{"formula": "tetragonal SrTiO3", "case": "titanium-site vanadium, charge 0, spin 1/2, about C1 symmetry, nucleus: V with 6 O at 1.75 to 2.02 Å, part of the defect and with the most spin", "xc": "r2SCAN on HSE06 geometries", "remark": "transition-metal guests' couplings missed their lab check; some of the distortion may be the host's own; the orbital term is left out, and may be large", "Fermi contact contribution to the ⁵¹V hyperfine coupling [MHz]": -93.1, "b(⁵¹V) (A_∥ = a + 2b) [MHz]": -92.7}
{"formula": "4H-SiC", "sg": "P63mc, #186", "case": "carbon-site fluorine neighboring silicon-site vanadium, 4H polytype, charge +2, spin 1, on the hexagonal site of C and the quasi-cubic site of Si, about C1 symmetry, nucleus: V with 3 C at 1.99 to 2.03 Å and 1 F at 2.06 Å, part of the defect and with the most spin", "xc": "HSE06", "remark": "transition-metal guests' couplings missed their lab check; the orbital term is left out, and may be large", "Fermi contact contribution to the ⁵¹V hyperfine coupling [MHz]": -80.7, "b(⁵¹V) (A_∥ = a + 2b) [MHz]": 13.9}